First-principles data

Q: What does PBE give for MnP-type palladium monogermanide?
A: The electronic density of states near the Fermi level (within about 0.4 eV) is 0.294 states/eV per atom.